formula & space group & system & method & result \\
\hline
PbCu2HgSeS3 & Cm & - & r2SCAN meta-GGA & atomic volume 22.9 Å³ per atom \\
YMgSn2 & I-42m & - & r2SCAN meta-GGA & atomic volume 25.0 Å³ per atom \\
ordered Zr0.75Ti0.25O2(105) surface & I-42m, #121 & - & r2SCAN meta-GGA & γ_surf 1.44 J/m2 \\
Nb5Re & Cmmm & - & r2SCAN meta-GGA & atomic volume 17.3 Å³ per atom \\
Sn4GaCd8VGe2P16 & I-4, #82 & spin polarization neglected & r2SCANh & ΔH_f -0.19 eV per atom \\
LaRhAs & I41md & neutral La vacancy & r2SCAN meta-GGA & vacancy-induced Δμ_tot 0.00 Bohr magnetons \\
Fe5Ge & P-3m1, #164 & - & r2SCAN meta-GGA & total magnetic moment per atom 2.15 Bohr magnetons per atom \\
Hf4CO & P21/c & - & DFT (PBEsol) & B_0 183 GPa \\